With GGA-PBEsol, we obtain for tricopper nitride (Pm-3m, No. 221) (biaxial ε∥ = +0.75%, (001) plane) a strain energy per atom of 1.413 meV per atom and a mean in-plane normal stress in the tension-positive convention of 2.244 GPa.
Calculations on Ge2Sn2S3Se (R3m) (+2.25% shear strain between [1-100] and [0001]) with r2SCAN meta-GGA (remark: doubtful: it relaxed to a cell whose proportions differ from the given one's by over 8%) yield a strain energy per atom of 0.963 meV per atom and a τ_shear of 0.562 GPa.